When rubidium nickel rhodium oxide (Rb4Ni3RhO8) (Amm2) is calculated with r²SCAN (remark: the magnetic order is undecided), the largest atomic moment is 1.24 μB, the magnetisation is 0.00 T and the lead of parallel spins over the best other order is -1 meV per magnetic atom.

When manganese thorium nitride (MnTh2N3) (Immm) is calculated with r²SCAN, the largest atomic moment is 2.39 μB, the magnetisation is 0.00 T, the size of the spin polarisation at Fermi level is 0.0 % and the lead of parallel spins over the best other order is -75 meV per magnetic atom.

We ran r²SCAN on yttrium ruthenium phosphide (YRu2P2) (I4/mmm) and found that its bulk modulus is 171 GPa.

When silver gold sulfide (AgAuS) (Fddd) is calculated with r²SCAN+rVV10, the density is 9.12 g/cm³ and the cohesive energy is 3.43 eV/atom. Measurements on AgAuS (petrovskaite) find a density of 9.44 g/cm³ (X-ray density).